Calculated properties

| compound | space group | theory | volume [Å^3/atom] |
|---|---|---|---|
| Al2In4NP5 | Pm | MS-B86bl | 22.4 |
| Cu2Mg2Ba | I4/mmm | MS1 | 23.6 |